Simulation summary

According to r2SCAN+rVV10, Cl<sub>2</sub>HgO<sub>2</sub>Pb<sub>2</sub> (space group C2/m, No. 12) (+2.4% biaxial strain in the (010) plane) has a median optical transition energy of 6.595 eV, a total energy per atom referenced to zero strain of 3.478 meV per atom and an average in-plane normal stress (+ tensile, − compressive) of 1.208 GPa.